Compound  Symmetry  System  Functional  Remark  Result
TiGe2O6  C222, orthorhombic  -  PBE  without LO-TO splitting  top optical phonon 970 cm-1
Na2BiSbO4  C2, monoclinic  C2-ordered, unlike-pair fraction 100%  PBE  -  volume 16 Å³/atom
MnZnHf2O6  R3, rhombohedral  -  PET-OMat-S (machine-learned potential)  -  bulk modulus 145 GPa
TaMoO4  P-6m2, hexagonal  -  rev-vdW-DF2  -  energy of formation -2.2 eV/atom
SnSi5Ge6  P-4m2, tetragonal  -  PBE  -  lattice constant a 4.034 Å; lattice constant c 17.13 Å; density 4.139 g/cm³; mean distance to the nearest neighbour 2.457 Å; shortest distance from Sn to its first shell of neighbours 2.612 Å; longest distance from Sn to its first shell of neighbours 2.612 Å
Ir2Pd  I4/mmm, tetragonal  uniaxially strained by -3% along [001]  PBE  -  volume 15 Å³/atom
In8Se5S3  P3m1, trigonal  -  PBEsol+D3  doubtful: the gap is so narrow that the bands may be inverted  hole mass (harmonic mean over directions) 0.106 m_e
CuAu-ordered AlGaN2  P-4m2, tetragonal  -  LDA  -  lowest optical phonon at the zone centre (negative if imaginary) 256.4 cm⁻¹